DFT results

r²SCAN0 predicts that orthorhombic CaZrO3 has a computed band gap of 6.85 eV.

r²SCAN predicts that orthorhombic Y5Rh2Te2 (No. 64) has a computed band gap of 0.00 eV.

r²SCAN+rVV10 gives monoclinic Pr2C2S (No. 12) (remark: 4f levels left out) a computed band gap of 0.00 eV.

HSE06 gives monoclinic InAl2N3 (No. 8) a computed band gap of 2.91 eV.

DD-RSH-CAM gives Li2SiO3 (Cmc21) a computed band gap of 9.85 eV.

r²SCANh predicts that cubic ordered Sr0.125Ca0.875In2O4 (No. 215) has a computed band gap of 3.41 eV.

HSE06 gives orthorhombic PbUO4 (No. 57) a computed band gap of 3.06 eV.

GW (G0W0@r²SCAN) predicts that 4H-SiC (start: r²SCAN) has a computed band gap of 3.48 eV. When it is measured, the band gap is 3.23 eV (4H, approximate).

HSE06 predicts that monoclinic Na2AgAl3(P2S6)3 (No. 5) has a computed band gap of 3.15 eV.

r²SCAN gives cubic Co7RhPd24 (No. 221) a computed band gap of 0.00 eV.

DD-r²SCANH with spin-orbit coupling gives beta-Ga2Se3 (Cc) a computed band gap of 2.37 eV. Measurements on it find a band gap of 2.04 eV (β, 77 K, indirect, electroabsorption).

B3LYP predicts that monoclinic Cd11In(CN2)12 (No. 12) has a computed band gap of 1.17 eV.